| Compound | System | Method | Remark | Result |
|---|---|---|---|---|
| a free-standing (211) film of 5 cation layers cut from antipolar orthorhombic (Pbca) Hf0.5Zr0.5O2 | indexed on a 10.0 × 5.2 × 5.1 Å cell, Hf and Zr in alternate planes, at -3% biaxial strain, bare | LDA on r2SCAN+rVV10 geometries | not checked against measurements | γ_surf (mean of both faces, relative to the equally strained crystal) 1.34 J/m2; excess energy over the strain-free bulk monoclinic polymorph (P21/c) 419.6 meV per cation; relative energy of the identically strained bulk counterpart (unstrained monoclinic P21/c bulk taken as zero) 64.8 meV per cation; absolute electrostatic potential energy difference between the vacuum regions on either side of the slab 0.61 eV |
| freestanding HfO2 membrane with (010) faces and 6 cation layers, derived from the antipolar orthorhombic Pbca polymorph | clean surfaces, biaxial strain ε = +1.5%, indices of the 10.0 × 5.2 × 5.0 Å bulk cell | r2SCAN on r2SCAN+rVV10 geometries | not checked against measurements; it may have no barrier to the lower form; only metastable | γ_surf (mean of both faces, relative to the equally strained crystal) 1.77 J/m2; excess energy over the strain-free bulk monoclinic polymorph (P21/c) 535.0 meV per cation; absolute electrostatic potential energy difference between the vacuum regions on either side of the slab 0.00 eV |